Calculated properties

Crystal, Space group, Method, Theoretical energy gap [eV]
orthorhombic LuAlZr2O7, "Imma, #74", r²SCAN0, 3.59